Calculated properties

RPBE run on Cl at the Σ9 (221)[1-10] symmetric tilt grain boundary in fcc Cu, solute coverage 1.3 atoms/nm² (remark: the same calculation in r2SCAN missed its lab check) finished: segregation energy at the most stable site, relative to the most stable site in bulk Cu (negative = bound) = -0.64 eV